| compound | case | functional | remark | ΔEB(C 1s) relative to gas-phase TMGa (C bound to 3 H and Ga) [eV] |
|---|---|---|---|---|
| α-cristobalite SiO2(101) with 2.4 OSiMe3 and 2.4 OH per nm² | C atom (bonded to 3 H and Ga; one of 3 alike) of intact adsorbed GaMe3, coverage 0.61 per nm² | PBEsol ΔSCF on r2SCAN+rVV10 geometries | not checked against measurements; one of several forms of this termination | -1.54 |